DFT results

Sr3Ag3Zn8 (Immm) was studied in r²SCAN, where its CIELAB lightness L* equals 87, its redness (a*) equals 3, its yellowness (b*) equals 2 and its C* value in CIELAB color space equals 4.
Y2RhAl3 (P63/mmc) was studied in r²SCAN, where its CIELAB lightness L* equals 78, its redness (a*) equals -4, its yellowness (b*) equals 10 and its C* value in CIELAB color space equals 11.
Within r²SCAN, TaMo3 (Immm) is found to have a CIELAB lightness L* of 81, a redness (a*) of 1, a yellowness (b*) of 0.00 and a C* value in CIELAB color space of 1.
Within r²SCAN, Nb$_{2}$RuTe$_{4}$ (C2/m) is found to have a CIELAB lightness L* of 72, a redness (a*) of -2, a yellowness (b*) of 1 and a C* value in CIELAB color space of 2.
Within r²SCAN, Co$_{2}$RuGa$_{4}$ (I4/mmm) is found to have a CIELAB lightness L* of 80, a redness (a*) of -4, a yellowness (b*) of 19 and a C* value in CIELAB color space of 19.
Within r²SCAN, Sc2PdZn (Fm-3m) is found to have a CIELAB lightness L* of 64, a redness (a*) of 16, a yellowness (b*) of 2 and a C* value in CIELAB color space of 16.
Within r²SCAN, Ba$_{2}$Ni$_{4}$Ga$_{3}$Sn (P$\bar{4}$m2) is found to have a CIELAB lightness L* of 80, a redness (a*) of 0.00, a yellowness (b*) of 10 and a C* value in CIELAB color space of 10.
Within r²SCAN, AgAu$_{5}$Ge (P4/mmm) is found to have a CIELAB lightness L* of 87, a redness (a*) of 2, a yellowness (b*) of 11 and a C* value in CIELAB color space of 11.
Within r²SCAN, Y$_{2}$CoNiSi$_{4}$ (Amm2) is found to have a CIELAB lightness L* of 74, a redness (a*) of -1, a yellowness (b*) of 3 and a C* value in CIELAB color space of 3.
Within r²SCAN, BaRh12Si6 (R-3m) is found to have a CIELAB lightness L* of 76, a redness (a*) of 0.00, a yellowness (b*) of 3 and a C* value in CIELAB color space of 3.
Within r²SCAN+rVV10, Hg$_{2}$GaCl (P2$_{1}$/m) is found to have a CIELAB lightness L* of 75, a redness (a*) of -3, a yellowness (b*) of -8 and a C* value in CIELAB color space of 9.
Within r²SCAN, Ca$_{3}$Ga$_{2}$Al$_{3}$ (P6$_{3}$/mmc) is found to have a CIELAB lightness L* of 81, a redness (a*) of -5, a yellowness (b*) of 2 and a C* value in CIELAB color space of 5.
ErNi₂B₂ (erbium nickel boride) (No. 15) was studied in r²SCAN, where its CIELAB lightness L* equals 76, its redness (a*) equals -2, its yellowness (b*) equals 6 and its C* value in CIELAB color space equals 6.
Within r²SCAN, Ca$_{3}$Au$_{2}$Ga$_{7}$ (R$\bar{3}$m) is found to have a CIELAB lightness L* of 85, a redness (a*) of -1, a yellowness (b*) of 6 and a C* value in CIELAB color space of 6.
La3Ag2Al9 (Immm) was studied in r²SCAN, where its CIELAB lightness L* equals 82, its redness (a*) equals -1, its yellowness (b*) equals 1 and its C* value in CIELAB color space equals 1.
LaMgAg2 (Fm-3m) was studied in r²SCAN, where its CIELAB lightness L* equals 81, its redness (a*) equals 1, its yellowness (b*) equals 9 and its C* value in CIELAB color space equals 9.
Within r²SCAN, PaCu$_{4}$Si$_{3}$ (P4/mmm) is found to have a CIELAB lightness L* of 80, a redness (a*) of -2, a yellowness (b*) of 8 and a C* value in CIELAB color space of 9.
Ag$_{8}$ZnGa$_{2}$ (C2/m) was studied in r²SCAN, where its CIELAB lightness L* equals 90, its redness (a*) equals -1, its yellowness (b*) equals 4 and its C* value in CIELAB color space equals 4.
Within r²SCAN, Ca$_{3}$Ni$_{4}$Si$_{4}$N$_{3}$ (I4/mmm) is found to have a CIELAB lightness L* of 64, a redness (a*) of -1, a yellowness (b*) of 1 and a C* value in CIELAB color space of 1.
Ta$_{2}$Ni$_{3}$B$_{2}$ (Cmmm) was studied in r²SCAN, where its CIELAB lightness L* equals 79, its redness (a*) equals 3, its yellowness (b*) equals 3 and its C* value in CIELAB color space equals 4.
Within r²SCAN, Sc$_{2}$PtAl$_{3}$ (R$\bar{3}$m) is found to have a CIELAB lightness L* of 80, a redness (a*) of -1, a yellowness (b*) of 10 and a C* value in CIELAB color space of 10.
Mg$_{6}$PdIn (P4/mmm) was studied in r²SCAN, where its CIELAB lightness L* equals 91, its redness (a*) equals 0.00, its yellowness (b*) equals 0.00 and its C* value in CIELAB color space equals 0.00.
Within r²SCAN, La$_{8}$MgCu$_{2}$ (C2/m) is found to have a CIELAB lightness L* of 86, a redness (a*) of -2, a yellowness (b*) of 5 and a C* value in CIELAB color space of 5.
Within r²SCAN, La$_{2}$In$_{3}$Ge$_{2}$ (C2/m) is found to have a CIELAB lightness L* of 81, a redness (a*) of 0.00, a yellowness (b*) of 3 and a C* value in CIELAB color space of 3.